Computed values

Compound, Symmetry, Case, Theory, Remark, Result
GaPd₃Sr, P4/nmm, -, SCAN, -, optical reflectivity at a wavelength of 589 nm 59.83 %; 589 nm refractive index 1.957; 193 nm refractive index 0.964; imaginary refractive index (193 nm) 1.176
MgSc2SnSi, Pmc21, -, LAK, -, optical reflectivity at a wavelength of 589 nm 52.31 %; 589 nm refractive index 3.148; imaginary refractive index (589 nm) 3.033; 193 nm refractive index 1.339; imaginary refractive index (193 nm) 2.440
TiHfCo₁₂Si₈, P-6m2, -, r2SCAN, -, optical reflectivity at a wavelength of 589 nm 49.14 %; 589 nm refractive index 3.279; imaginary refractive index (589 nm) 2.735; 193 nm refractive index 2.110; imaginary refractive index (193 nm) 2.123
TiCu2Al, Fm-3m, -, LDA, -, optical reflectivity at a wavelength of 589 nm 41.77 %; 589 nm refractive index 2.928; imaginary refractive index (589 nm) 2.165; 193 nm refractive index 1.276; imaginary refractive index (193 nm) 2.364
Al₄InAs₂Sb₃, Cm, -, revTPSS, -, optical reflectivity at a wavelength of 589 nm 38.30 %; 589 nm refractive index 4.190; imaginary refractive index (589 nm) 0.475; 193 nm refractive index 0.901; imaginary refractive index (193 nm) 2.288
Ni₂TiSi₆, C2/m, -, PBEsol, -, optical reflectivity at a wavelength of 589 nm 51.25 %; 589 nm refractive index 3.966; imaginary refractive index (589 nm) 2.807; 193 nm refractive index 1.495; imaginary refractive index (193 nm) 2.918
Ca2RuIrO6, C2/m, -, rMS-RPBEl, -, optical reflectivity at a wavelength of 589 nm 19.39 %; 589 nm refractive index 2.547; imaginary refractive index (589 nm) 0.242; 193 nm refractive index 2.151; imaginary refractive index (193 nm) 1.518
BiLaO₂I₂, P4mm, -, TASK, -, optical reflectivity at a wavelength of 589 nm 15.45 %; 589 nm refractive index 2.295; imaginary refractive index (589 nm) 0.000; 193 nm refractive index 2.165; imaginary refractive index (193 nm) 1.780
lonsdaleite germanium, -, "beryllium on a lattice site (BeGe), Be doping level: 25%", r2SCAN, -, optical reflectivity at a wavelength of 589 nm 51.56 %; 589 nm refractive index 0.900; imaginary refractive index (589 nm) 1.955; 193 nm refractive index 1.186; imaginary refractive index (193 nm) 2.409
HfTaZr, P3m1, -, r2SCAN, doubtful, optical reflectivity at a wavelength of 589 nm 52.99 %; 589 nm refractive index 3.682; imaginary refractive index (589 nm) 3.067; 193 nm refractive index 1.465; imaginary refractive index (193 nm) 2.131
Mg2GaAlIn2O8, Cm, -, HSE06+BSE, -, optical reflectivity at a wavelength of 589 nm 10.57 %; 589 nm refractive index 1.963
Cd₂ZnCuSc₃Si₂, Amm2, -, r2SCAN, -, optical reflectivity at a wavelength of 589 nm 52.98 %; 589 nm refractive index 4.027; imaginary refractive index (589 nm) 2.998; 193 nm refractive index 1.163; imaginary refractive index (193 nm) 2.415
GaAlCu₄Y, I-4m2, -, PBEsol, -, optical reflectivity at a wavelength of 589 nm 55.33 %; 193 nm refractive index 1.142; imaginary refractive index (193 nm) 1.906
sodium metagallate, I-42d, "magnesium on the sodium site (MgNa), sublattice concentration 1/8", PBEsol, -, optical reflectivity at a wavelength of 589 nm 3.720 %; 589 nm refractive index 1.476; imaginary refractive index (589 nm) 0.035; 193 nm refractive index 1.825; imaginary refractive index (193 nm) 0.327
Mg3CdTe4, Pm-3m, -, r2SCAN, -, optical reflectivity at a wavelength of 589 nm 29.99 %; 589 nm refractive index 3.409; imaginary refractive index (589 nm) 0.195; 193 nm refractive index 1.579; imaginary refractive index (193 nm) 2.591
Al₃PtTi₂, P6₃/mmc, -, revTPSS, doubtful, optical reflectivity at a wavelength of 589 nm 53.97 %; 589 nm refractive index 2.920; imaginary refractive index (589 nm) 3.163; 193 nm refractive index 1.387; imaginary refractive index (193 nm) 2.495